Computed values

HfZrBi (space group I4mm, #107), (100)-oriented surface, 11.2 Å film; GGA-PBEsol; electronic density of states near the Fermi level (within about 0.2 eV) 0.999 states/eV per atom
TaW4Ir5 (space group P4/mmm), (110) surface, 3.9 Å film; HSE06 hybrid DFT; electronic density of states near the Fermi level (within about 0.2 eV) 0.629 states/eV per atom
HfZr2NbN4 (space group R-3m, #166), (11-20)-oriented surface, 8.0 Å film; GGA-PBEsol; electronic density of states near the Fermi level (within about 0.2 eV) 0.551 states/eV per atom
Au, (10-10)-oriented surface, 11.1 Å film; GGA-PBEsol (remark: doubtful); electronic density of states near the Fermi level (within about 0.2 eV) 0.289 states/eV per atom
BaCuGa2 (space group Cmcm, #63); r2SCAN meta-GGA; electronic density of states near the Fermi level (within about 0.2 eV) 0.437 states/eV per atom
Zr2WGe2 (space group P4/mbm, #127); HSE06 hybrid DFT; electronic density of states near the Fermi level (within about 0.2 eV) 0.228 states/eV per atom
Nb5Al3 (space group I4/mcm), (101) surface, 4.5 Å film; r2SCAN+D3(BJ)-ATM; electronic density of states near the Fermi level (within about 0.2 eV) 0.676 states/eV per atom
Y3FeAl3Sn2 (space group P-62m, #189); HSEsol; electronic density of states near the Fermi level (within about 0.2 eV) 0.176 states/eV per atom
MgYPt2 (space group P4/mmm); GGA-PBEsol; electronic density of states near the Fermi level (within about 0.2 eV) 0.323 states/eV per atom; Voigt–Reuss–Hill shear modulus 42.02 GPa; Hill-averaged Young's modulus 113.5 GPa; C11 158.4 GPa; C12 112.9 GPa; C13 102.5 GPa
Cu7In6 (space group R-3m, #166), (10-11)-oriented surface, 8.9 Å film; GGA-PBEsol; electronic density of states near the Fermi level (within about 0.2 eV) 0.313 states/eV per atom
MnNiSTe (space group R3m, #160), atomically thin sheet, 1 layer; r2SCAN+rVV10 (remark: doubtful); electronic density of states near the Fermi level (within about 0.2 eV) 0.385 states/eV per atom; spin polarisation of the electronic states near the Fermi level 53.65 %; maximum spin magnetic moment on a single atom 4.075 Bohr magnetons
ordered W0.6Mo0.4 (space group R-3m, #166), (0001)-oriented surface, 4.5 Å film; WC; electronic density of states near the Fermi level (within about 0.2 eV) 0.884 states/eV per atom
Ti3TaNb, (110)-oriented slab, about 10 Å thick (on the ordered crystal's own axes); BEEF-vdW; electronic density of states near the Fermi level (within about 0.2 eV) 1.636 states/eV per atom
VTe3 (space group P21/m, #11), atomically thin sheet, 2 layers; rev-vdW-DF2; electronic density of states near the Fermi level (within about 0.2 eV) 0.633 states/eV per atom; spin polarisation of the electronic states near the Fermi level 29.16 %; maximum spin magnetic moment on a single atom 0.619 Bohr magnetons
FePt4Zn (space group P4/mmm, #123), (110)-oriented surface, 5.8 Å film; r2SCAN meta-GGA; electronic density of states near the Fermi level (within about 0.2 eV) 0.760 states/eV per atom; spin polarisation of the electronic states near the Fermi level -26.65 %; maximum spin magnetic moment on a single atom 3.470 Bohr magnetons
HfMoGe (space group Pnma, #62), (100)-oriented surface, 7.0 Å film; HSE12s; electronic density of states near the Fermi level (within about 0.2 eV) 0.563 states/eV per atom